Simulation summary

We ran r²SCAN+rVV10 on BCl3 adsorbed on amorphous InGaZnO4 with 6.9 OH per nm² (coverage 0.86 per nm², intact) (remark: one small patch, and a learned potential made the glass; the surface is metastable, as it has a lower form; a bond of the surface opens) and found that its shortest Cl_ads–Zn_surf bond distance is 2.42 Å, its shortest B_ads–O_surf bond distance is 1.37 Å, its shortest O-H···Cl hydrogen bond length, from surface H to acceptor Cl is 2.30 Å and its largest adsorption-induced change in B-Cl bond length is 0.270 Å.